{"compound": "bare cubic TaN(100), distorted", "system": "reaction Mo(CO)6 → Mo(CO)5* + CO*, lateral cell area: 1.54 nm²", "method": "r2SCAN+rVV10", "remark": "a structure isn't fully relaxed; the ideal slab's distortion is peculiar to this cell; the saddle may be that of another motion", "Bader charge of the reacting Mo atom at the transition state [e]": 1.31, "Bader charge of the reacting C atom at the transition state [e]": 0.50}